I adsorbed on clean Si(111)-2×2 (adatom and rest-atom structure), 7.8 atoms/nm², removal of one surface atom as SiI4(g), surface unit cell of 1.53 nm² by RPBE//r²SCAN+rVV10 (remark: not checked against measurements; a rebuilt layer, which a real surface needn't reach; an upper bound) => ΔE_removal at the most favorable site found, with any ligands drawn from the surface 0.39 eV
initially bare Ir(100), after adsorbing 3.4 Br per nm², removal of one surface atom as IrBr3(g), 1.18 nm² cell by rev-vdW-DF2//r²SCAN+rVV10 (remark: not checked against measurements; an upper bound) => ΔE_removal at the most favorable site found, with any ligands drawn from the surface 8.04 eV
restructured low-cristobalite SiO₂(101) carrying NH₂, after uptake of 0.6 HCl nm⁻², removal of one surface atom as H2O(g), surface unit cell of 1.63 nm² by HSE06//r²SCAN+rVV10 (remark: not checked against measurements; an upper bound; the surface is metastable, as it has a lower form) => ΔE_removal at the most favorable site found, with any ligands drawn from the surface 4.31 eV
rearranged form of bare monoclinic ZrO2(001), after replacing 11.2 O per nm² by 2 F each, removal of one surface atom as ZrF4(g), 1.07 nm² cell by HSE06//r²SCAN+rVV10 (remark: not checked against measurements; a rebuilt layer, which a real surface needn't reach; an upper bound) => ΔE_removal at the most favorable site found, with any ligands drawn from the surface 4.64 eV
initially bare Au(100), after adsorbing 17.8 H per nm², removal of one surface atom as Au(g), 1.34 nm² cell by RPBE//r²SCAN+rVV10 (remark: not checked against measurements; a rebuilt layer, which a real surface needn't reach; an upper bound) => ΔE_removal at the most favorable site found, with any ligands drawn from the surface 2.42 eV
initially bare NiSi(010), in the setting Pnma, whose b is the shortest axis, after adsorbing 14.2 N per nm², removal of one surface atom as Ni(g), 1.13 nm² cell by r²SCAN+rVV10 (remark: not checked against measurements; a rebuilt layer, which a real surface needn't reach; an upper bound; the starting surface has a lower form) => ΔE_removal at the most favorable site found, with any ligands drawn from the surface 4.86 eV
rutile-type TiO₂(110) slab with 7.8 HBr per nm² adsorbed on its originally bare surface, removal of one surface atom as TiBr4(g), surface unit cell of 1.15 nm² by r²SCAN+rVV10 (remark: not checked against measurements; a rebuilt layer, which a real surface needn't reach; an upper bound; sensitive to the slab's thickness) => ΔE_removal at the most favorable site found, with any ligands drawn from the surface 2.53 eV
H-terminated Ge(111) surface, one H atop each top Ge atom, after Cl substitution of 2.4 H nm⁻², removal of one surface atom as GeCl2(g), surface unit cell of 1.25 nm² by rev-vdW-DF2//r²SCAN+rVV10 (remark: not checked against measurements; an upper bound) => ΔE_removal at the most favorable site found, with any ligands drawn from the surface 3.64 eV
diamond(100)-(2×1) whose dimer atoms each carry one H, with 3.0 HF adsorbed per nm², removal of one surface atom as CH2(g), surface unit cell of 1.01 nm² by r²SCAN+rVV10 (remark: not checked against measurements; a rebuilt layer, which a real surface needn't reach; an upper bound) => ΔE_removal at the most favorable site found, with any ligands drawn from the surface 5.95 eV
initially bare Si0.5Ge0.5(100), with buckled dimers (p(2×2)), after adsorbing 0.8 O per nm², removal of one surface atom as Si(g), 1.23 nm² cell by rev-vdW-DF2//r²SCAN+rVV10 (remark: not checked against measurements; a rebuilt layer, which a real surface needn't reach; an upper bound; one random arrangement of the alloy) => ΔE_removal at the most favorable site found, with any ligands drawn from the surface 4.96 eV
initially bare CoSi2(111), ending in a Si-Co-Si trilayer, after adsorbing 0.9 O per nm², removal of one surface atom as SiO(g), 1.10 nm² cell by rev-vdW-DF2//r²SCAN+rVV10 (remark: not checked against measurements; an upper bound) => ΔE_removal at the most favorable site found, with any ligands drawn from the surface 3.06 eV
restructured C54 TiSi₂(001) with 7.7 O nm⁻² adsorbed on the initially bare surface, removal of one surface atom as TiO2(g), surface unit cell of 1.57 nm² by r²SCAN+rVV10 (remark: not checked against measurements; a rebuilt layer, which a real surface needn't reach; an upper bound) => ΔE_removal at the most favorable site found, with any ligands drawn from the surface 7.36 eV
tetragonal SrTiO₃(001) with a SrO top layer, initially bare, after 7.4 HF per nm² are adsorbed, removal of one surface atom as TiF4(g), surface unit cell of 1.21 nm² by r²SCAN+rVV10 (remark: not checked against measurements; a rebuilt layer, which a real surface needn't reach; an upper bound) => ΔE_removal at the most favorable site found, with any ligands drawn from the surface 5.79 eV
initially bare α-Al2O3(1-102), after replacing 6.6 O per nm² by 2 Cl each, removal of one surface atom as AlCl3(g), 1.22 nm² cell by r²SCAN+rVV10 (remark: not checked against measurements; a rebuilt layer, which a real surface needn't reach; an upper bound) => ΔE_removal at the most favorable site found, with any ligands drawn from the surface 1.36 eV
initially bare Ta(110), after adsorbing 4.3 Cl per nm², removal of one surface atom as TaCl3(g), 0.92 nm² cell by rev-vdW-DF2//r²SCAN+rVV10 (remark: not checked against measurements; an upper bound) => ΔE_removal at the most favorable site found, with any ligands drawn from the surface 9.12 eV
initially bare 4H-SiC(11-20), after adsorbing 3.7 I per nm², removal of one surface atom as SiI(g), 1.07 nm² cell by rev-vdW-DF2//r²SCAN+rVV10 (remark: not checked against measurements; an upper bound) => ΔE_removal at the most favorable site found, with any ligands drawn from the surface 8.06 eV
initially bare Ag(111), after adsorbing 3.5 H per nm², removal of one surface atom as Ag(g), 0.86 nm² cell by rev-vdW-DF2//r²SCAN+rVV10 (remark: not checked against measurements; an upper bound) => ΔE_removal at the most favorable site found, with any ligands drawn from the surface 3.39 eV
β-Si₃N₄(101̄0) surface bearing 4.5 NH₂ and 4.5 NH per nm², with 3.0 HF per nm² adsorbed, removal of one surface atom as NH3(g), surface unit cell of 1.32 nm² by r²SCAN+rVV10 (remark: not checked against measurements; an upper bound) => ΔE_removal at the most favorable site found, with any ligands drawn from the surface 0.46 eV
NbN(100), starting from the clean surface, with 2.6 N per nm² each exchanged for 3 F, removal of one surface atom as NbF5(g), surface unit cell of 0.78 nm² by r²SCAN+rVV10 (remark: not checked against measurements; an upper bound) => ΔE_removal at the most favorable site found, with any ligands drawn from the surface 4.80 eV
surface of amorphous InGaZnO₄, initially clean, with HCl adsorbed at an areal density of 7.7 nm⁻², removal of one surface atom as InCl3(g), surface unit cell of 1.16 nm² by RPBE//r²SCAN+rVV10 (remark: not checked against measurements; a rebuilt layer, which a real surface needn't reach; an upper bound; one patch of a glass that a learned potential made) => ΔE_removal at the most favorable site found, with any ligands drawn from the surface 1.89 eV
GaAs(110) slab, initially bare, with F surface coverage of 4.4 atoms per square nanometre, removal of one surface atom as GaF(g), surface unit cell of 1.35 nm² by RPBE//r²SCAN+rVV10 (remark: not checked against measurements; a rebuilt layer, which a real surface needn't reach; an upper bound) => ΔE_removal at the most favorable site found, with any ligands drawn from the surface 1.97 eV
initially bare hexagonal La2O3(0001), after replacing 5.8 O per nm² by 2 Cl each, removal of one surface atom as LaCl3(g), 1.20 nm² cell by r²SCAN+rVV10 (remark: not checked against measurements; a rebuilt layer, which a real surface needn't reach; an upper bound) => ΔE_removal at the most favorable site found, with any ligands drawn from the surface 6.36 eV
H-covered Nb(110) at a coverage of 9.8 H atoms/nm², starting from the clean surface, removal of one surface atom as Nb(g), surface unit cell of 0.92 nm² by r²SCAN+rVV10 (remark: not checked against measurements; an upper bound) => ΔE_removal at the most favorable site found, with any ligands drawn from the surface 8.38 eV
I-covered Rh(100) at a coverage of 3.5 I atoms/nm², starting from the clean surface, removal of one surface atom as Rh(g), surface unit cell of 1.15 nm² by r²SCAN+rVV10 (remark: not checked against measurements; an upper bound; r2SCAN+rVV10's magnetism here may be an artefact) => ΔE_removal at the most favorable site found, with any ligands drawn from the surface 6.46 eV